1. oxygen vacancy in amorphous Ga–Zn–O (Ga:Zn = 1:2), independent structural model 6 with 156 atoms: DD-PBE0 + transition-state theory with r²SCAN prefactors (remark: a learned potential made the glass; not checked against measurements) log10 D_eff [cm²/s] (T = 100 °C, EF = CBM, trapping at q = 0) -40.8, log10 D_eff [cm²/s] (T = 200 °C, EF = CBM, trapping at q = 0) -32.3, log10 D_eff [cm²/s] (T = 300 °C, EF = CBM, trapping at q = 0) -26.9, log10 D_eff [cm²/s] (T = 400 °C, EF = CBM, trapping at q = 0) -23.1
2. reaction Ta(N(CH3)2)2* + H* → Ta(N(CH3)2)* + HN(CH3)2* on Al-terminated Al3Ta(110): RPBE//rev-vdW-DF2 (remark: this method puts whole depositions too far uphill) surface reaction energy ΔE, each adsorbate in its own cell -0.26 eV
3. the reaction SiCl3F* → SiCl2F* + Cl* on Si-terminated NbSi2(10-12): harmonic transition-state theory on RPBE//rev-vdW-DF2 (remark: the reactant is unbound in this method, so this means little) base-10 logarithm of the forward reaction rate constant in s⁻¹ at 200 °C 4.5, base-10 logarithm of the forward reaction rate constant in s⁻¹ at 300 °C 5.9, base-10 logarithm of the forward reaction rate constant in s⁻¹ at 400 °C 6.8
4. NbPdSi (No. 62), after r2SCAN structural relaxation, unit cell with b < a < c: LAK Sharvin conductance per unit area through the (111) plane 0.385 ×10¹⁵ S/m²
5. anatase-type TiO2 containing 1 oxygen vacancy and 2 Ti-site Lu for every 12 formula units, most stable configuration found, cell and ions fully relaxed, P1 symmetry, ideal anatase axes (a ≤ b), single-domain response at fixed strain, T = 0 K: LDA (remark: the same calculation in r2SCAN+rVV10 missed its lab check) directionally averaged static relative permittivity εr 33.4, static dielectric constant ε0 in the a direction 42.8, static εr along b 36.6, static permittivity εc 20.8
6. W-doped (10-11)[1-210] symmetric tilt GB in hcp Ru, solute coverage of one atom per 0.66 nm²: GGA-PBEsol (remark: only its sign in r2SCAN was checked against measurements) free-surface minus interface segregation energy per solute atom (Rice-Wang, negative = embrittling), with the solute at its as-cleaved surface site 0.48 eV
7. non-crystalline AlOF, reaction Al(HCOO)2* + F* + HCOOH(g) → Al(HCOO)3* + HF(g) at a top Al atom (originally bonded to 4 F and 2 O), after surface restructuring, in a cell of 1.39 nm²: rev-vdW-DF2//r²SCAN+rVV10 (remark: not checked against measurements; a state may be metastable; one site of one small amorphous model) energy change on ligand uptake 0.73 eV
8. gaseous RuF2Cl, name: chlorodifluororuthenium: ωB97X-D3(BJ) ruthenium–fluorine distance (centre to ligand) 1.842 Å, r(Ru-Cl) 2.210 Å, chlorine–ruthenium–fluorine angle 99 °, F–Ru–F angle 161 °
9. CdTe (No. 216), sheared along [11-2] on (111), cell otherwise free to relax: r²SCAN true shear stress τ at γ = 1.4% 0.14 GPa, true shear stress τ at γ = 3.5% 0.35 GPa, true shear stress τ at γ = 7% 0.64 GPa, true shear stress τ at γ = 10.5% 0.90 GPa, true shear stress τ at γ = 14% 1.11 GPa, true shear stress τ at γ = 17.5% 1.28 GPa
10. amorphous In-Ga mixed oxide with a molar In-to-Ga ratio of 3:1, O atom (bonded to 3 In at 2.10 to 2.16 Å), defect-free, melt-quenched sample 1: HSE06 on r²SCAN geometries (remark: such values missed their lab check; a learned potential made the glass) NQCC C_Q for ¹⁷O 5.45 MHz
11. H2S on the Co(0001) surface covered by one monolayer of H occupying fcc threefold hollows, 1.19 intact molecules per nm²: r²SCAN+rVV10 total Bader charge summed over the adsorbate atoms, net of nuclear charge 0.00 e, work function change upon adsorption -0.22 eV, absolute Hirshfeld spin moment of the adsorbate 0.00 μ_B
12. methylated a-SiO2 slab modeling SiOCH, bearing 2.8 Si-CH3 groups and 1.4 OH groups per nm², reaction tBuCOOH → C5H10O2(CH3)* (in which the surface's Si-C bond parts, with what it took from the surface in brackets; tBuCOOH = pivalic acid), 1.45 nm² slab cell, gas phase at 10 Pa: transition-state theory on rev-vdW-DF2//r²SCAN+rVV10 (remark: this method missed its lab check on sticking probabilities; one patch of a glass that a learned potential made; the slab may have a lower form; with estimated vibrations) base-10 logarithm of the per-site net rate in s⁻¹ at 150 °C, assuming no competing reactions -31.3, base-10 logarithm of the per-site net rate in s⁻¹ at 250 °C, assuming no competing reactions -25.6, base-10 logarithm of the per-site net rate in s⁻¹ at 350 °C, assuming no competing reactions -21.7, base-10 logarithm of the per-site net rate in s⁻¹ at 450 °C, assuming no competing reactions -18.9